DFT results

Cl on O's site in amorphous InGaZnO4 of low density (4.75 g/cm³), at an O site originally bonded to Ga at 1.88 Å, Zn at 2.01 Å, In at 2.26 Å, In at 2.45 Å / HSE06 (remark: a learned potential made the glass; not checked against measurements; one site in one model) / (−/+) transition level below the conduction band: 0.09 eV
Si2ON2 in Cmc21, Cl on N's site, in the growth that favours it most, with chemical potentials relative to the elements of -1.8 eV for Cl and -2.3 eV for N / r2SCAN with HSE06 band edges (remark: not converged with the cell's size; not checked against measurements) / formation energy at the VBM for charge state +2: -0.59 eV / formation energy at the VBM for charge state +1: 2.60 eV / formation energy at the VBM for charge state 0: 4.99 eV / formation energy at the VBM for charge state -1: 9.09 eV / formation energy at the VBM for charge state -2: 13.67 eV / midgap formation energy: 4.99 eV